r²SCAN predicts that Sr substituting for Ba in BaH2 (Pnma) (1 in 8) has a unit cell dimension a of 6.735 angstrom, a unit-cell parameter b of 4.117 angstrom, a unit cell dimension c of 7.777 angstrom, a mean dopant–neighbour distance over the 9 closest atoms of 2.687 angstrom and a volume change per atom of -2.490 %.
r2SCAN+D3(BJ) gives monoclinic TiSnSSe$_{3}$ (Pm) a unit cell dimension a of 6.028 angstrom, a unit-cell parameter b of 3.639 angstrom, a unit cell dimension c of 6.454 angstrom, a mass density of 5.110 g cm⁻³, an average nearest-neighbor distance of 2.537 angstrom and a cell angle beta (conventional cell) of 90.69 °.